Computed values

Within r²SCAN+rVV10, a C atom (in C4H12N2Sn; bonded to 3 H and N; C-N 1.46 Å; one of 3 alike) of the adsorbed product of the step O-Sn(NMe2)3* + H → O-Sn(NMe2)2* + HNMe2 (earlier: Sn(NMe2)4 binds at O-H and loses NMe2 as HNMe2) on α-cristobalite SiO2 (101) with silanol number αOH = 4.9 nm⁻² (single silanols) (adsorbed at a surface density of 0.61 × 10¹⁴ per cm²) (remark: the product may have lower forms) is found to have a shortest bond length C-H of 1.09 Å, a longest bond length C-H of 1.10 Å and a height above the adsorbate-free surface's top heavy atom of 3.0 Å.